Calculated properties

Compound; Space group; Functional; P(EF) [%]
trigonal Ba5Cr5O14; P-3m1; DFT (r2SCAN); 100